Simulation summary

Task: estimate the r2SCAN+D3(BJ) result for the Vac_S[0] defect (site 4 of 8) in HfSn3S8 (space group No. 6) (24-atom cell, from the pure elements).
Answer: defect formation enthalpy ΔHf 2.09 eV

Task: estimate the r2SCAN result for the (010) facet of V3S4 (space group No. 12) (6.4 Å film) (remark: not the ground state).
Answer: average distance from each atom to its closest neighbor 2.306 Å, geometric slab thickness excluding atomic radii 6.483 Å and shortest interatomic distance d_min 2.242 Å

Q: What does HISS+SOC give for the (10-10) facet of Ba3Se2Po (space group No. 164) (12.3 Å film)?
A: The CBM depth below vacuum is 2.50 eV.

Task: estimate the PBEsol result for the F_S defect in AgHS (space group No. 12) (1 in 16).
Answer: substitutional energy -0.78 eV

Task: estimate the r2SCAN result for Mo substituting for W (next to 8 Al and 4 Co) in W4CoCuAl10 (space group P4/mmm) (25% Mo).
Answer: a-axis lattice constant 3.759 Å, unit-cell parameter c 16.38 Å, average distance from the dopant site to its 12 nearest neighbors 2.697 Å and ΔV_atom/V_atom 0.072 %

Task: estimate the PBEsol result for the Sc_Ti defect in a sheet of HfZrTi2S8 (1 in 6) (remark: doubtful).
Answer: work function 6.40 eV

Q: What does BEEF-vdW give for the Vac_Ge[0] defect in Co2GaGe (space group No. 225) (32-atom cell) (remark: doubtful)?
A: The total spin moment per cell is 7.272 Bohr magnetons.

Task: estimate the LDA result for the Ru_Ir defect in IrCoNi2Al4 (space group No. 166) (1 in 4).
Answer: density of states within about 0.4 eV of the Fermi energy 0.560 states/eV per atom, total spin moment per cell 0.009 Bohr magnetons and largest on-site spin moment 0.002 Bohr magnetons

Task: estimate the PBEsol result for the Zr_Y defect in YFeIn5 (space group No. 47) (1 in 4).
Answer: density of states within about 0.4 eV of the Fermi energy 0.471 states/eV per atom, total spin moment per cell 0.001 Bohr magnetons and largest on-site spin moment 1.749 Bohr magnetons

Task: estimate the SG4 result for Pb3Sn3Te2Se4 (space group No. 8) (remark: doubtful: it includes the strain energy of another functional's geometry).
Answer: ΔEf -0.42 eV per atom

Q: What does PET-OMat-S (machine-learned potential) give for Ta3Mo (space group No. 71)?
A: The ΔEf is -0.10 eV per atom.

Q: What does BEEF-vdW give for the Ba_Ca defect (next to 6 Au and 2 Pd) in Ca6PdAu5 (space group No. 12) (1 in 18) (remark: doubtful: it includes the strain energy of another functional's geometry)?
A: The substitutional energy is 0.36 eV.

Q: What does r2SCAN give for the Mg_In defect in InAl4AsSb4 (space group No. 160) (1 in 4)?
A: The substitutional energy is -0.02 eV.

Task: estimate the GFN1-xTB (tight binding) result for the Cl_S defect (next to 2 Mo and 1 Nb) in NbMo3S3Se5 (space group No. 8) (1 in 6).
Answer: density of states within about 0.4 eV of the Fermi energy 0.322 states/eV per atom

Q: What does PBEsol give for a two-dimensional structure of ScI3?
A: The CBM depth below vacuum is 4.08 eV.

Task: estimate the r2SCAN result for the (110) facet of RhCoZnAl (space group No. 216) (6.2 Å film).
Answer: work function 4.76 eV

Task: estimate the HSE06 result for the Cd_Mg defect (site 2 of 2) in Mg5Zn3O8 (space group No. 139) (1 in 10).
Answer: substitutional energy 4.30 eV

Q: What does PBEsol give for the (001) facet of Nb2Mo3Si10 (space group No. 69) (11.4 Å film)?
A: The surface energy is 2.21 J/m^2.

Task: estimate the HISS+SOC result for the Zn_Cd defect in AgCd2AlO4 (space group No. 121) (1 in 8).
Answer: theoretical max. energy gap near EF 2.244 eV and theoretical energy gap between occupied and unoccupied states 2.244 eV

Task: estimate the AM05 result for the La_Sr defect in LiSrBO3 (space group No. 14) (1 in 4).
Answer: total spin moment per cell 0.999 Bohr magnetons and largest on-site spin moment 0.281 Bohr magnetons

Task: estimate the rev-vdW-DF2 result for a neutral Se-on-Pd antisite in PdCu2Se4 (space group Imma) (28-atom cell, from the pure elements) (remark: doubtful: it includes the strain energy of another functional's geometry).
Answer: defect formation enthalpy ΔHf 1.37 eV

Task: estimate the HSE06 result for CrRu5Si4 (space group No. 123) (remark: not the ground state).
Answer: magnetic moment 0.26 μB/atom

Q: What does r2SCAN give for SrSnF6 (space group No. 71)?
A: The theoretical band gap Eg is 6.63 eV.

Task: estimate the vdW-DF-C09 result for the (100) facet of PdTl2Br2Cl4 (space group No. 139) (13.9 Å film) (remark: doubtful: it includes the strain energy of another functional's geometry).
Answer: surface energy 0.27 J/m^2